r2SCAN gives Ti2Zr2N3 [C2/m] a Zr-site Vzz of -1.29 ×10²¹ V/m², a η of the EFG at Zr of 0.21, a Zr NQCC (absolute value) of 5.47 MHz, a Zr NQR frequency ν_NQR (highest line) of 1.63 MHz, a Ti-site Vzz of -3.61 ×10²¹ V/m² and a η of the EFG at Ti of 0.46. r2SCAN predicts that IrCaSi3 [I4mm] has a Ca-site Vzz of 1.16 ×10²¹ V/m², a η of the EFG at Ca of 0.00, a Ca NQCC (absolute value) of 1.14 MHz and a Ca NQR frequency ν_NQR (highest line) of 0.245 MHz. r2SCAN+rVV10 gives Tl2MnZr2S6 [C2/m] a Tl-site Vzz of -9.65 ×10²¹ V/m², a η of the EFG at Tl of 0.17, a Mn-site Vzz of -0.88 ×10²¹ V/m², a η of the EFG at Mn of 0.67, a Mn NQCC (absolute value) of 7.01 MHz and a Mn NQR frequency ν_NQR (highest line) of 1.96 MHz. r2SCAN predicts that Cr2YS4 [Imma] has an Y-site Vzz of -1.82 ×10²¹ V/m² and a η of the EFG at Y of 0.30. r2SCAN gives Zn5Ag2Pd [I4/mmm] a Pd-site Vzz of 0.18 ×10²¹ V/m², a η of the EFG at Pd of 0.00, a Pd NQCC (absolute value) of 2.86 MHz, a Pd NQR frequency ν_NQR (highest line) of 0.857 MHz, an Ag-site Vzz of 3.22 ×10²¹ V/m² and a η of the EFG at Ag of 0.00. r2SCAN+rVV10 gives CdRbSbI6 [P312] a Sb-site Vzz of -0.31 ×10²¹ V/m², a η of the EFG at Sb of 0.00, a Sb NQCC (absolute value) of 4.03 MHz, a Sb NQR frequency ν_NQR (highest line) of 1.21 MHz, an I-site Vzz of -32.6 ×10²¹ V/m² and a η of the EFG at I of 0.90. r2SCAN predicts that Al2Ni [I4/mmm] has a Ni-site Vzz of -3.40 ×10²¹ V/m², a η of the EFG at Ni of 0.00, a Ni NQCC (absolute value) of 13.3 MHz and a Ni NQR frequency ν_NQR (highest line) of 6.66 MHz. r2SCAN predicts that PdRh2Sc3 [P4/mmm] has a Rh-site Vzz of 2.06 ×10²¹ V/m² and a η of the EFG at Rh of 0.00. r2SCAN gives Sc2RhSi3 [Cm] a Rh-site Vzz of 3.66 ×10²¹ V/m² and a η of the EFG at Rh of 0.96. r2SCAN gives Al2MoTi8 [C2/m] a Mo-site Vzz of 7.26 ×10²¹ V/m², a η of the EFG at Mo of 0.59, a Mo NQCC (absolute value) of 3.86 MHz, a Mo NQR frequency ν_NQR (highest line) of 1.09 MHz, an Al-site Vzz of -0.59 ×10²¹ V/m² and a η of the EFG at Al of 0.10. r2SCAN+rVV10 predicts that Ag2BiGeS4 [Pmn21] has an Ag-site Vzz of 8.26 ×10²¹ V/m², a η of the EFG at Ag of 0.43, a Bi-site Vzz of -104 ×10²¹ V/m², a η of the EFG at Bi of 0.30, a Bi NQCC (absolute value) of 1064 MHz and a Bi NQR frequency ν_NQR (highest line) of 176 MHz. r2SCAN gives AlCo3Y2 [P63/mmc] an Y-site Vzz of -0.34 ×10²¹ V/m², a η of the EFG at Y of 0.00, a Co-site Vzz of 1.55 ×10²¹ V/m², a η of the EFG at Co of 0.01, a Co NQCC (absolute value) of 15.8 MHz and a Co NQR frequency ν_NQR (highest line) of 3.38 MHz. r2SCAN gives Au4Cu2Sr3 [C2/m] a Cu-site Vzz of 5.35 ×10²¹ V/m², a η of the EFG at Cu of 0.02, a Cu NQCC (absolute value) of 28.5 MHz and a Cu NQR frequency ν_NQR (highest line) of 14.2 MHz. r2SCAN predicts that RhCoSb2 [P-3m1] has a Sb-site Vzz of 8.82 ×10²¹ V/m², a η of the EFG at Sb of 0.02, a Sb NQCC (absolute value) of 116 MHz and a Sb NQR frequency ν_NQR (highest line) of 34.7 MHz. r2SCAN gives BaTl2 [P63/mmc] a Ba-site Vzz of 2.63 ×10²¹ V/m², a η of the EFG at Ba of 0.00, a Ba NQCC (absolute value) of 15.0 MHz, a Ba NQR frequency ν_NQR (highest line) of 7.50 MHz, a Tl-site Vzz of 8.84 ×10²¹ V/m² and a η of the EFG at Tl of 0.00. r2SCAN+rVV10 gives SnRhS3 [P21/m] a Rh-site Vzz of 3.06 ×10²¹ V/m², a η of the EFG at Rh of 0.40, a Sn-site Vzz of -4.38 ×10²¹ V/m² and a η of the EFG at Sn of 0.18.